According to HSE, triclinic ZrTlPS$_{5}$ (P$\bar{1}$) has a calculated energy gap of 2.42 eV.
Measurements on Mg2SiO4 (forsterite, Pnma) find a band gap of 8.7 eV (300 K, normal-incidence specular reflectance). At the GW (G0W0@r²SCAN) level, trigonal Mg$_{2}$SiO$_{4}$ (P$\bar{3}$m1) shows a calculated energy gap of 8.35 eV.
At the r²SCAN+rVV10 level, KErTe2 (R-3m) (remark: 4f levels left out) shows a calculated energy gap of 1.58 eV.
At the HSE level, monoclinic HfK$_{2}$Cl$_{2}$F$_{4}$ (C2/m) shows a calculated energy gap of 7.36 eV.
At the HSE level, cubic YbLiRb$_{2}$F$_{6}$ (Fm$\bar{3}$m) shows a calculated energy gap of 6.65 eV.
According to HSE, orthorhombic UIBr$_{2}$ (Cmcm) has a calculated energy gap of 1.66 eV.
At the HSE level, Tl3Bi2NpS6 (C2/m) shows a calculated energy gap of 1.23 eV.
According to HSE, tetragonal Bi$_{2}$GdO$_{4}$Br (P4/mmm) has a calculated energy gap of 2.24 eV.